Computed values

Formula, System, Theory, Remark, Result
clean ruthenium (0001) surface, "reaction HfCpCl3 → C5H4Cl3Hf* + H* (by C-H scission; HfCpCl3 = trichloro(cyclopentadienyl)hafnium) at a full inhibitor layer of acetylacetone (enol) (bound by Hacac → C5H7O2* + ½ H2; 2.5 per nm²), 10 Pa gas pressure, 1.57 nm² cell", transition-state theory on optB88-vdW//r²SCAN+rVV10, "not checked against measurements; assumes that the H is carried off; the inhibitors move aside, over an unknown barrier; with estimated vibrations", "log10 of the net turnover frequency in s⁻¹ at 150 °C, neglecting competing reactions -1.7; log10 of the net turnover frequency in s⁻¹ at 250 °C, neglecting competing reactions -1.8; log10 of the net turnover frequency in s⁻¹ at 350 °C, neglecting competing reactions -1.8"
"initially bare GaN(10-10), after adsorbing 6.1 HF per nm²", "removal of one surface atom as GaF3(g), 0.99 nm² cell", rev-vdW-DF2//r²SCAN+rVV10, not checked against measurements; an upper bound, "energy cost of removal at the easiest site found, with any ligands abstracted from the surface 6.57 eV"
a-InGaZnO4 model prepared by cooling at 3 K/ps, "O atom (neighbours In at 2.16 Å (which has 6 O), In at 2.18 Å (6 O), In at 2.19 Å (6 O); 3.76 Å from the defect) at an O vacancy (charge 0; the missing O was bonded to 2 Ga and 1 Zn; nearest metals Zn at 1.4 Å, Ga at 1.6 Å, Ga at 2.6 Å, Ga at 3.2 Å and Zn at 3.5 Å), 1 eV broadening, energies calibrated against the measured ZnO peak", r²SCAN with half a core hole, such values missed their lab check; a learned potential made the glass, photon energy at which the O K-edge absorption cross section first reaches 0.25 Mb 530.83 eV; intensity-weighted mean energy of the O K-edge absorption (528–548 eV) 537.94 eV; O K-edge XANES peak energy (peak 1 of 3) 532.6 eV; energy of the 2nd of 3 maxima in the oxygen K-edge X-ray absorption spectrum 537.2 eV; O K-edge XANES peak position (peak 3 of 3) 539.1 eV
gaseous GeMe2F2, name: difluorodimethylgermane, binary-encounter-Bethe (BEB) theory on Hartree-Fock orbitals with an ωB97M-V threshold, not checked against measurements, peak value of the total electron ionisation cross-section Q_ion 9.79 Å²; peak position of the electron-impact ionization cross section 90 eV